First-principles data

transition-state theory with Eckart tunneling on ωB97M-V//ωB97X-D3(BJ) (ωB97X-V for some structures) gives the homogeneous gas-phase abstraction Ru(C4H6)(C6H5C2H5) + O → Ru(cyclo[C(CH2CH2)CHCHCHCHCH])(CH2CHCHCH2) + OH (PhEt: ethylbenzene) (remark: not checked against measurements; in ωB97M-V at 300 °C it's limited by collisions, so only an upper bound; overstated, as the saddle lies below the reactants; the pair may be trapped as a complex) a log10 of the reaction probability per collision (100 °C, high-pressure limit) of 0.0, a log10 of the reaction probability per collision (200 °C, high-pressure limit) of 0.0, a log10 of the reaction probability per collision (300 °C, high-pressure limit) of 0.0 and a log10 of the reaction probability per collision (400 °C, high-pressure limit) of 0.0.

transition-state theory with Eckart tunneling on ωB97M-V//ωB97X-D3(BJ) predicts that the reaction of MoO2I2 with Si2Cl6 to form MoO2(SiCl3)I and SiCl3I in the gas phase (remark: not checked against measurements; a lower saddle may exist) has a log10 of the reaction probability per collision (100 °C, high-pressure limit) of -39.9, a log10 of the reaction probability per collision (200 °C, high-pressure limit) of -32.9, a log10 of the reaction probability per collision (300 °C, high-pressure limit) of -28.3 and a log10 of the reaction probability per collision (400 °C, high-pressure limit) of -25.1.

transition-state theory with Eckart tunneling on ωB97M-V//ωB97X-D3(BJ) predicts that the gas-phase reaction WF6 + SiCl(OSiH3)3 → WClF5 + SiF(OSiH3)3 (second reactant: a molecular model of a chloride; surface modeled: silica) (remark: not checked against measurements) has a log10 of the reaction probability per collision (100 °C, high-pressure limit) of -23.5, a log10 of the reaction probability per collision (200 °C, high-pressure limit) of -19.9, a log10 of the reaction probability per collision (300 °C, high-pressure limit) of -17.5 and a log10 of the reaction probability per collision (400 °C, high-pressure limit) of -15.8.

transition-state theory with Eckart tunneling on ωB97M-V//ωB97X-D3(BJ) predicts that the gas-phase ligand exchange ZrHCl3 + SiH4 → ZrH2Cl2 + SiH3Cl (remark: not checked against measurements) has a log10 of the reaction probability per collision (100 °C, high-pressure limit) of -18.5, a log10 of the reaction probability per collision (200 °C, high-pressure limit) of -15.6, a log10 of the reaction probability per collision (300 °C, high-pressure limit) of -13.6 and a log10 of the reaction probability per collision (400 °C, high-pressure limit) of -12.2.

transition-state theory with Eckart tunneling on ωB97M-V//ωB97X-D3(BJ) predicts that the homogeneous gas reaction in which Ru(PF3)4 oxidatively adds CH4 to afford RuH(CH3)(PF3)4 (remark: this method missed its lab check on rates; may be far slower at low pressure) has a log10 of the reaction probability per collision (100 °C, high-pressure limit) of -5.7, a log10 of the reaction probability per collision (200 °C, high-pressure limit) of -5.4, a log10 of the reaction probability per collision (300 °C, high-pressure limit) of -5.2 and a log10 of the reaction probability per collision (400 °C, high-pressure limit) of -5.1.

transition-state theory with Eckart tunneling on ωB97M-V//ωB97X-D3(BJ) (ωB97X-V for some structures) gives the gas-phase abstraction Ni(tmeda)Cl2 + NH2 → Ni(CH3N(CH2)CH2CH2N(CH3)CH3)Cl2 + NH3 (tmeda: tetramethylethylenediamine) (remark: not checked against measurements; spin-contaminated) a log10 of the reaction probability per collision (100 °C, high-pressure limit) of -12.4, a log10 of the reaction probability per collision (200 °C, high-pressure limit) of -11.0, a log10 of the reaction probability per collision (300 °C, high-pressure limit) of -10.1 and a log10 of the reaction probability per collision (400 °C, high-pressure limit) of -9.4.

transition-state theory with Eckart tunneling on ωB97M-V//ωB97X-D3(BJ) predicts that the gas-phase protolysis Rh(CH2CHCH2)3 + CH3C(O)OH → Rh(CH2CHCH2)2(CH3C(O)O) + CH3CHCH2 (remark: this method missed its lab check on rates; part of the path wasn't followed, so the barrier may be higher) has a log10 of the reaction probability per collision (100 °C, high-pressure limit) of -12.8, a log10 of the reaction probability per collision (200 °C, high-pressure limit) of -11.5, a log10 of the reaction probability per collision (300 °C, high-pressure limit) of -10.6 and a log10 of the reaction probability per collision (400 °C, high-pressure limit) of -9.9.

transition-state theory with Eckart tunneling on ωB97M-V//ωB97X-D3(BJ) predicts that the gas-phase oxidative addition Rh(hfac)(CO)2 + CH4 → RhH(hfac)(CH3)(CO)2 (hfac: hexafluoroacetylacetonate) (remark: this method missed its lab check on rates; may be far slower at low pressure) has a log10 of the reaction probability per collision (100 °C, high-pressure limit) of -24.8, a log10 of the reaction probability per collision (200 °C, high-pressure limit) of -20.2, a log10 of the reaction probability per collision (300 °C, high-pressure limit) of -17.2 and a log10 of the reaction probability per collision (400 °C, high-pressure limit) of -15.1.